DFT results

Q: What does BEEF-vdW give for substitutional germanium on the silicon site (Ge_{Si}) in Cu2FeSiS4 [Pmn21] (1 in 4)?
A: The theoretical occupied-unoccupied gap is 0.176 eV.